Simulation summary

| formula | symmetry | functional | volume [Å³/atom] |
|---|---|---|---|
| Ge3LaRu | I4mm | GGA-PBE | 20.3 |
| BrC3Cl3S2 | P21/m | r²SCAN+D4 | 24.5 |